tetragonal MnAu2 intermetallic [#139], (001)-oriented surface, 4.3 Å thin film; LDA; computed band gap: 0.00 eV